Calculated properties

| crystal | space group | method | theoretical E_gap [eV] |
|---|---|---|---|
| NaBaAs2 | #62 | r2SCAN+rVV10 | 0.00 |